First-principles data

1. low-density amorphous structure of InGaZnO4 at 5.53 grams per cubic centimetre, O atom (bonded to 1 Ga and 3 Zn; 3.64 Å from the defect) at an O vacancy (charge 0; the missing O was bonded to 1 Ga and 2 Zn; nearest metals Zn at 1.7 Å, Ga at 1.9 Å, Zn at 2.5 Å, Zn at 3.3 Å and Ga at 3.8 Å): HSE06 on r2SCAN geometries (remark: such values missed their lab check; a learned potential made the glass; it may ionize in a larger cell) oxygen-17 quadrupolar coupling C_Q 2.17 MHz
2. amorphous In-Ga-Zn oxide (In:Ga:Zn = 2:1:1), O atom (bonded to 2 In, 1 Ga and 1 Zn; 3.76 Å from the defect) at interstitial H (charge -1; as H on metal; nearest metals Ga at 1.6 Å, In at 2.1 Å, Ga at 2.9 Å, Ga at 3.3 Å and Ga at 3.7 Å): r²SCAN (remark: such values missed their lab check; a learned potential made the glass; usually not the lowest form at this charge; includes a lasting rearrangement of the glass) oxygen-17 quadrupolar coupling C_Q -2.02 MHz, electric field gradient asymmetry parameter 0.66
3. amorphous In-Ga-Zn oxide (In:Ga:Zn = 3:1:2), O atom (bonded to 3 In and 1 Zn; 3.02 Å from the defect) at an O vacancy holding two H (charge 0; as two H on metals; the missing O was bonded to 2 In and 1 Ga; nearest metals In at 1.8 Å, Ga at 2.1 Å, In at 2.4 Å, Ga at 3.1 Å and Zn at 3.4 Å): LAK on r2SCAN geometries (remark: such values missed their lab check; a learned potential made the glass; includes a lasting rearrangement of the glass) oxygen-17 quadrupolar coupling C_Q -2.36 MHz
4. a-InGaZnO (In:Ga:Zn = 1:1:2), O atom (bonded to 1 In, 1 Ga and 1 Zn at 1.89 to 2.08 Å), defect-free, melt-quenched sample 5: LAK on r2SCAN geometries (remark: such values missed their lab check; a learned potential made the glass; the sign means little, as η is near 1) oxygen-17 quadrupolar coupling C_Q 3.90 MHz
5. a-Ga2O3, O atom (bonded to 3 Ga at 1.81 to 1.92 Å), defect-free, melt-quenched sample 4: r2SCAN with semicore states (remark: such values missed their lab check; a learned potential made the glass) oxygen-17 quadrupolar coupling C_Q 6.02 MHz
6. amorphous In-Ga oxide (In:Ga = 1:2), O atom (bonded to 3 Ga; to 1 In and 2 Ga without the defect; 2.38 Å from the defect) at an O vacancy holding two H (charge +2; as one H on metal and a hydroxyl; the missing O was bonded to 4 Ga; nearest metals Ga at 1.8 Å, Ga at 2.0 Å, Ga at 2.2 Å, Ga at 2.2 Å and Ga at 3.3 Å): r²SCAN (remark: such values missed their lab check; a learned potential made the glass) oxygen-17 quadrupolar coupling C_Q -3.49 MHz, electric field gradient asymmetry parameter 0.77
7. a-InGaZnO (In:Ga:Zn = 2:1:2), O atom (bonded to 1 In, 1 Ga and 1 Zn; 3.30 Å from the defect) at an O vacancy holding two H (charge +2; as one H on metal and a hydroxyl; the missing O was bonded to 1 In, 1 Ga and 2 Zn; nearest metals Zn at 1.8 Å, Zn at 2.0 Å, Ga at 2.2 Å, In at 2.9 Å and Zn at 3.3 Å): HSE06 on r2SCAN geometries (remark: such values missed their lab check; a learned potential made the glass) oxygen-17 quadrupolar coupling C_Q 4.32 MHz
8. a-InGaZnO (In:Ga:Zn = 1:3:6), O atom (neighbours Ga at 1.82 Å (which has 4 O), Zn at 1.95 Å (4 O), Zn at 1.99 Å (4 O); 2.77 Å from the defect) at an O vacancy (charge +2; the missing O was bonded to 1 In, 2 Ga and 1 Zn; nearest metals Zn at 2.3 Å, In at 2.6 Å, Ga at 2.8 Å, Ga at 2.9 Å and Ga at 3.1 Å): HSE06 on r2SCAN geometries (remark: such values missed their lab check; a learned potential made the glass; the sign means little, as η is near 1) oxygen-17 quadrupolar coupling C_Q -3.53 MHz, electric field gradient asymmetry parameter 0.95